Crystal & System & Theory & Remark & ⁶⁹Ga quadrupolar coupling constant CQ [MHz] & N↑ − N↓ in the atom's Voronoi cell [electrons] \\
\hline
GaN (gallium(III) nitride) & B_Ga–Fe_Ga center, charge +1, spin 3, about C1 symmetry, nucleus: Ga with 4 N at 1.93 to 1.95 Å, 3.16 Å from the atom with the most spin & r2SCAN on HSE06 geometries & a state with opposed spins is lower; not HSE06's ground state & 10.7 & 0.005 \\